Computed values

Compound; Space group; System; Method; Remark; Result
Ba2CaSnTe4; P2/m; -; r²SCAN; doubtful; hole eff. mass (directional harmonic avg.) 0.637 mₑ
Cd2STe; Pmn21; at 1 GPa; HSE; -; calculated direct band gap 1.267 eV
K2Mg2Si2O7; P-31m; -; HSE06+BSE; -; n_BSE(589 nm) 1.766
Mg4ZnSe5; I-4m2; -; SCAN+rVV10; -; ΔEf -1.29 eV/atom
Li2LaBiSe3S; Pm; -; GGA-PBEsol; -; "hole eff. mass (directional harmonic avg.) 0.455 mₑ; isotropic shear modulus μ (Hill approximation) 19.87 GPa; modulus of elasticity (Hill average) 50.96 GPa; highest Γ-point phonon frequency of the simulation cell 252.2 cm-1; enthalpy of mixing ΔH_mix from the P2/m end members Li2LaBiSe4 and Li2LaBiS4 -4.137 meV atom⁻¹; Poisson's ratio (Voigt–Reuss–Hill average) 0.282"
MgCd3Zn2O6; P3m1; -; PET-MAD-S 1.6 (machine-learned potential); -; K0 116 GPa
W4Si3C; Fmm2; -; LDA; doubtful: it includes the strain energy of another functional's geometry; ΔEf 0.10 eV/atom
MgHfAu4Zn2; P4/mmm; -; MACE-MPA-0 (machine-learned potential); -; "isotropic shear modulus μ (Hill approximation) 25.40 GPa; modulus of elasticity (Hill average) 70.61 GPa; elastic stiffness coefficient c11 159.1 GPa; elastic stiffness coefficient c12 65.50 GPa; elastic stiffness coefficient c13 100.2 GPa; elastic stiffness coefficient c33 113.5 GPa"
WTi3N4; Pmm2; -; LDA+SOC; -; calculated bandgap energy 0.00 eV
Hg5SSeTe3; R3m; +2% uniaxial strain along [0001], other dimensions held; SOGGA; -; "strain energy per atom 2.922 meV atom⁻¹; longitudinal stress in uniaxial tension (+) or compression (−) 1.516 GPa"
ScSi2TaO8; I-4m2; -; GGA-PBEsol; -; "long-wavelength refractive index n∞ averaged over polarisation directions 2.092; birefringence (ne − no) 0.063"
SnSi4Ge2C; Pm; +2% biaxial strain parallel to (001), zero out-of-plane strain; HSE; without LO-TO splitting; highest Γ-point phonon frequency 741 cm-1
HfZrCo2Zn; Imm2; uniaxial ε_[010] = +2.25%, ε⊥ = 0; r²SCAN; -; "mean density of states in a window of roughly ±0.2 eV centred on EF 0.847 states/eV per atom; strain energy per atom 6.330 meV atom⁻¹; longitudinal stress in uniaxial tension (+) or compression (−) 5.702 GPa"
Ba2Mg3Si; R-3m; -; HSE; -; atomic volume 29.6 Å^3/atom
Li3SbS4; P-43m; -; LAK; -; calculated bandgap energy 1.88 eV
Sr3CaSe8; P2; -; SG4; -; atomic volume 27.2 Å^3/atom